Computed values

We ran r2SCAN (VASP) on arsenic replacing indium at the intrinsic stacking fault on the (111) plane in InP (F-43m) (q = 0, with respect to the same defect in the bulk) (remark: not checked against measurements) and found that its site energy ΔE in a hexagonal (h) stacking environment, 0.4 Å from the centre of the planar defect towards the cation-terminated face is -0.070 eV, its relative energy of the site in a hexagonally stacked layer 3.0 Å from the fault centre towards the anion-terminated face is -0.014 eV, its E_seg (cubic stacking, 3.9 Å from the fault midplane toward the cation face) is -0.048 eV and its E_seg (cubic stacking, 10.7 Å from the fault midplane toward the cation face) is -0.002 eV.